DFT results

compound	space group	theory	remark	energy of mixing from CdHg3S3Se and CdMg3S3Se in the Amm2 structure [meV/atom]
CdMgHg2S3Se	Pm	WC	doubtful: it includes the strain energy of another functional's geometry	7.688